Calculated properties

## IrGe4 [P3121]
r2SCAN results
magnetic moment: 0.00 μB/atom

## Ga3AlP4 [I-42m]
HSE06 results
magnetic moment: 0.00 μB/atom

## CdY4S2 (131) [Cmcm, no. 63]
r2SCAN+rVV10 results
surface energy: 1.18 J/m2

## Ta2NbS6 [C2/m], (20-1) surface
r2SCAN+D4 results
surface energy: 0.14 J/m2